Computed values

With r2SCAN+rVV10, we obtain for a cubic Hf<sub>6</sub>Co<sub>7</sub>Al<sub>16</sub>(111) slab (Fm-3m, #225) a surface energy of 2.26 J/m2.